First-principles data

CH₃CH₂CH₂C on the Ni/Si-terminated NiSi(010) surface (b < a < c setting) was studied in optB88-vdW//rev-vdW-DF2 (remark: the same calculation in rev-vdW-DF2 missed its lab check), where its ΔE_form (ref. CH₄(g) and H₂(g)) equals 2.46 eV.

Al(CH3CH(CH2)CH3)(Me-amd) adsorbed on Al/Sc-terminated Al3Sc(111) (Me-amd: N,N'-dimethylacetamidinate) was studied in r2SCAN+rVV10//rev-vdW-DF2 (remark: the same calculation in rev-vdW-DF2 missed its lab check), where its formation energy referenced to solid Al and gas-phase CH₄, NH₃ and H₂ equals 5.32 eV.